Computed values

At the DD-r2SCAN level, a tin-for-hafnium substitution in baddeleyite-type HfO₂ (spin magnetic moments of 1 and 0 μB in charge states -1 and -2, respectively) (remark: one charge is never the lowest (negative U); such values missed their lab check) shows a structural relaxation energy of the q = -1 state from the atomic positions of the q = -2 state of 1.24 eV, a Huang-Rhys parameter for charge state -1, from the relaxed geometry of charge state -2 of 25, a 1D effective phonon energy ħΩ, charge -1, -1/-2 CCD of 44 meV, a structural relaxation energy of the q = -2 state from the atomic positions of the q = -1 state of 1.17 eV, a Huang-Rhys parameter for charge state -2, from the relaxed geometry of charge state -1 of 25 and a 1D effective phonon energy ħΩ, charge -2, -1/-2 CCD of 42 meV.